Simulation summary

## polar orthorhombic (Pca21) Hf<sub>0.5</sub>Zr<sub>0.5</sub>O<sub>2</sub> with Sr on 3.12% of the cation sites and compensating vacancies on 1.56% of the O sites, film orientation (001), biaxial strain 0%, one Zr<sub>16</sub>Hf<sub>15</sub>SrO<sub>63</sub> SQS, switching path: uniform, via tetragonal
LDA results
remark: the same calculation in r2SCAN+rVV10 missed its lab check; real films switch at far lower fields
forward-switching intrinsic E<sub>c</sub>, from the steepest gradient of the energy–polarization path: 10.9 MV/cm
intrinsic E<sub>c</sub> from the steepest slope of the path (backward): 7.7 MV/cm

## theta-aluminum oxide (C2/m), magnesium–hydrogen complex (Mg<sub>Al</sub>–H<sub>i</sub>), charge -1, spin 1/2, on the Al site with 6 O at a mean 1.93 Å, about C1 symmetry, nucleus: H with 1 O at 1.43 Å, part of the defect and with the most spin
HSE06 results
remark: this charge is never the stable one
weakest principal component of the ¹H hyperfine interaction: 758 MHz
¹H principal hyperfine coupling constant (intermediate in magnitude): 771 MHz
strongest principal component of the ¹H hyperfine interaction: 802 MHz

## the reactant complex of the gas-phase protolysis WO2(OH)Cl + H2O → WO2(OH)2 + HCl, singlet
PBE0-D3(BJ)//ωB97X-D3(BJ) results
remark: not checked against measurements
H(298 K) − ΣH(free reactants, 298 K): -39.2 kJ mol⁻¹

## wurtzite ZnO with Zr on 4.17% of the cation sites and compensating vacancies on 4.17% of the cation sites, stress-free, one quasi-random Zn44Zr2O48 cell
LDA results
remark: not checked against measurements
basal-plane static dielectric constant at fixed strain: 9.61
static dielectric tensor component ε<sub>33</sub> at fixed strain: 11.25

## amorphous SiO2 with 4.1 OH per nm², O atom (in C12H28HfO4; bonded to C and Hf, and to Si of the surface) of reacted Hf(OiPr)4 (split into C9H21HfO3 (on O) and C3H7O (on Si)), coverage 0.34 per nm²
r²SCAN+rVV10 results
remark: one small patch, and a learned potential made the glass; the surface is metastable, as it has a lower form; other products may be lower
r(O-C): 1.48 Å
r(O-Hf): 2.47 Å
bond length between adsorbate O and surface Si: 1.64 Å
vertical distance above the highest heavy atom of the adsorbate-free surface: -0.1 Å

## substitutional Pd on one Si site 4.6 Å below the Si-terminated NiSi<sub>2</sub>(111) surface
r²SCAN+rVV10 on rescaled rev-vdW-DF2 geometries results
remark: the same calculation in rev-vdW-DF2 missed its lab check on pure metals
Pd-for-Si substitution energy vs. solid palladium and silicon: -0.43 eV

## clean 4H-SiC (11-20), Cl atom (bonded to Si of the surface) of reacted HCl (split into Cl (on Si) and H (on C)), 0.93 nm⁻² coverage
r²SCAN+rVV10 results
remark: other products may be lower
bond length between adsorbate Cl and surface Si: 2.09 Å
vertical distance above the highest heavy atom of the adsorbate-free surface: 1.8 Å

## amorphous In-Ga oxide (In:Ga = 1:5), O atom (neighbours Ga at 1.81 Å (which has 4 O), Ga at 1.82 Å (4 O)), defect-free, quenched sample 8, 1 eV broadening, energy scale calibrated to ZnO's measured peak
LAK with a full core hole on r²SCAN geometries results
remark: such values missed their lab check; a learned potential made the glass
O K-edge XAS peak position (5th of 5 peaks): 544.6 eV

## polar orthorhombic (Pca21) HfO2 with Nd on 6.25% of the cation sites and compensating vacancies on 1.56% of the O sites, (111) film at 0% biaxial strain, one quasi-random Hf30Nd2O63 cell, uniform polarization reversal through the tetragonal structure
LDA results
remark: not checked against measurements; the tetragonal structure is distorted
switching barrier E<sub>b</sub>: 60.6 meV per formula unit
total energy change on polarization reversal with the dopant configuration frozen: 32.8 meV per formula unit
c-axis spontaneous polarization, half the polarization change on switching: 51.1 μC/cm2

## CH<sub>3</sub>CCH on the Al/Ru-terminated (110) surface of RuAl
optB88-vdW//rev-vdW-DF2 results
remark: the same calculation in rev-vdW-DF2 missed its lab check
chemisorption or physisorption energy (negative if bound): -2.90 eV
ΔE<sub>form</sub> (ref. CH<sub>4</sub>(g) and H<sub>2</sub>(g)): 1.86 eV

## niobium (Im-3m), self-supporting film (orientation (110), thickness 0.7 nm), 3-atomic-layer slab, ordered O adsorption on the top side at a coverage of 6.4 × 10¹⁴ atoms/cm², conduction along [001] at 300 K
r2SCAN results
remark: not checked against measurements
ballistic conductance normalised to width: 11.5 G₀/nm
ballistic conductance per unit cross-sectional area: 1.27 ×10¹⁵ S/m²
bulk-normalized ballistic conductance per area: 0.664
conductivity ratio σ/σ<sub>bulk</sub> assuming equal, constant relaxation times: 0.471
ballistic conductance normalised by that of the bare film for the same transport direction: 0.747

## surface reaction Cu(C<sub>2</sub>H<sub>5</sub>)* → Cu(C<sub>2</sub>H<sub>4</sub>)* + H* over η2-CuAl(001) (Al/Cu termination, b < c < a setting)
harmonic transition-state theory on r²SCAN+rVV10//rev-vdW-DF2 results
remark: the same calculation in rev-vdW-DF2 missed its lab check on barriers; the barrier may be too low, as DFT didn't follow the whole path
log10 of the forward rate coefficient in s⁻¹ at 200 °C: 4.4
log10 of the forward rate coefficient in s⁻¹ at 300 °C: 6.0
log10 of the forward rate coefficient in s⁻¹ at 400 °C: 7.0
log10 k<sub>b</sub> (s⁻¹ per site, unit coverages) at 300 °C: 8.6

## intermediate of the gas-phase ligand exchange Co(EtCp)2 + AlH3 → CoH(EtCp) + AlH2(EtCp), doublet, with both the old and the new bonds
ωB97X-D3(BJ) results
length of the Co–C bond that is cleaved in the reaction: 2.13 Å
Mayer bond order of the reaction's scissile Co–C bond: 0.92
length of the Al–H bond that is cleaved in the reaction: 1.72 Å
Mayer bond order of the reaction's scissile Al–H bond: 0.47
Co–H distance (bond formed in the reaction): 1.54 Å
Co–H Mayer BO (bond made in the reaction): 0.52

## intermediate of the gas-phase ligand exchange Co(Me-amd)2 + SiH2Cl2 → Co(Me-amd)Cl + SiH2ClN(C(CH3)(NCH3))(CH3), quartet, with both the old and the new bonds; Me-amd: N,N'-dimethylacetamidinate
PW6B95-D3(BJ)//ωB97X-D3(BJ) results
remark: not checked against measurements
H(298 K) − ΣH(free reactants, 298 K): -49.2 kJ mol⁻¹

## subsurface P_i in ZrSi<sub>2</sub>(021) (Si termination), axis convention c < a < b, Γ_P = 1.6 nm⁻², preferred site 0–2.58 Å deep
rev-vdW-DF2 results
remark: this method missed its lab check on pure metals; a whole plane shifted sideways, so it may depend on the slab's size; metastable, as a structure with a displaced host atom lies over 1 eV lower
P absorption energy E<sub>abs</sub> referenced to gas-phase PH<sub>3</sub> − 3/2 H<sub>2</sub> (negative values are exothermic): 2.14 eV
energy with respect to surface-adsorbed P: 3.62 eV

## polar orthorhombic (Pca21) Hf<sub>0.5</sub>Zr<sub>0.5</sub>O<sub>2</sub> with Tb on 18.8% of the cation sites and compensating vacancies on 4.69% of the O sites, fully relaxed, single Hf<sub>13</sub>Zr<sub>13</sub>Tb<sub>6</sub>O<sub>61</sub> SQS
r2SCAN results
remark: not checked against measurements; the polar phase is strongly distorted; a more distorted form of the stress-free polar phase is lower
Hill bulk modulus, B<sub>H</sub>: 195 GPa
shear modulus (Voigt–Reuss–Hill average): 81 GPa

## CoH(PF<sub>3</sub>)* → CoH* + PF<sub>3</sub>* on Co/Si-terminated CoSi<sub>2</sub>(110)
optB88-vdW//rev-vdW-DF2 results
remark: this method puts whole depositions too far uphill
reaction energy at infinite separation of the adsorbed species: -0.79 eV

## Nb monomer at an A step (square microfacet) on Os(0001)
transition-state theory on PBEsol with r²SCAN+rVV10's prefactor results
remark: the same calculation in r2SCAN+rVV10 missed its lab check on barriers
terrace hopping rate per path at 25 °C: 1300 s⁻¹
terrace hopping rate per path at 100 °C: 97000 s⁻¹
terrace hopping rate per path at 250 °C: 1.3e+07 s⁻¹
terrace hopping rate per path at 400 °C: 2.1e+08 s⁻¹

## H<sub>2</sub>PO<sub>4</sub>⁻ binding to [V(H<sub>2</sub>O)<sub>6</sub>]³⁺ in water (giving [V(H<sub>2</sub>PO<sub>4</sub>)(H<sub>2</sub>O)<sub>5</sub>]²⁺ + H<sub>2</sub>O), ligand, in any protonation state: phosphate
PBE0-D3(BJ)/SMD//B3LYP-D4 with no outer waters results
remark: the same calculation in ωB97M-V/SMD missed its lab check; the method's mean absolute error on like measurements is 10.0 log units
log10 of the complex formation constant at 25 °C: 12.1

## aluminum at the coincidence-lattice interface between Rh(111) and the N-terminated (000-1) face of wurtzite-structure AlN, areal solute density 1/0.75 nm⁻², commensurate 4:3 surface cells, θ = 30°, ε(AlN) = -0.1%, -0.1%
PBEsol results
remark: not checked against measurements; an idealized interface, with no sites tried inside the AlN
min E<sub>seg</sub> vs. substitutional solute in bulk Rh (E<sub>seg</sub> < 0: segregation favored): -0.31 eV

## MgZn3Se4 (P-43m), Gd on Mg's site, an ordered alloy
DD-RSH-CAM + a hydrogenic model with r²SCAN's band mass results
remark: this method missed its lab check; 4f levels left out
(+1/0) CTL above the VBM: 3.34 eV
donor ionization energy (+1/0): 0.03 eV

## polar o-HfO<sub>2</sub> co-doped on the cation sublattice with Ca (6.25%) and Nb (12.5%), unstressed, a single quasi-random Hf<sub>26</sub>Nb<sub>4</sub>Ca<sub>2</sub>O<sub>64</sub> supercell, uniform P reversal in which polar and spacer layers trade places
r²SCAN+rVV10 results
remark: not checked against measurements; another path to the same state is lower
switching barrier E<sub>b</sub>: 67.9 meV per formula unit

## Y<sub>2</sub>Si<sub>2</sub>O<sub>7</sub> (amorphous), one triplet O2 molecule
transition-state theory on r²SCAN+rVV10 results
remark: not checked against measurements; a learned potential made the glass; the search can miss sites where the gas takes an electron or reacts; uncertain by an order of magnitude or more; a real film may be far more permeable; in some cells a lower path may be missing, or what the saddle joins is unconfirmed, or the barrier is only a lower bound for its path, or the gas is partly an ion, which semilocal DFT favours, or some of the gas's spin passes to the glass, or one of the path's saddles is unconfirmed, so the barrier may be too low, or the top is approximate, as no saddle converged
lg P at 25 °C (permeability P in mol/(m·s·Pa), dilute permeant, median over 5 cells): -61.9
lg P at 200 °C (permeability P in mol/(m·s·Pa), dilute permeant, median over 5 cells): -44.8
lg P at 400 °C (permeability P in mol/(m·s·Pa), dilute permeant, median over 5 cells): -36.1
lg P at 900 °C (permeability P in mol/(m·s·Pa), dilute permeant, median over 5 cells): -27.2

## beta-gallium(III) oxide (C2/m), lithium–vacancy complex (Li<sub>Ga</sub>–V<sub>O</sub>), charge +2, spin 1, on the Ga site with 4 O at a mean 1.84 Å and the O site with 3 Ga at a mean 1.91 Å, about Cs symmetry, nucleus: Ga with 4 O at 1.83 to 1.89 Å, 1.89 Å from the atom with the most spin, mean of 2 alike
r²SCAN on HSE06 geometries results
⁶⁹Ga quadrupole coupling constant: 22.3 MHz
Voronoi spin population of the atom: -0.007 electrons